Computed values

r2SCAN and HSE06 run on GdPtSb [F-43m, no. 216] finished: strongest infrared line = 151 cm-1, strongest infrared line's intensity = 48.3 km/mol, total infrared intensity = 94.0 km/mol, highest polar longitudinal frequency = 153 cm-1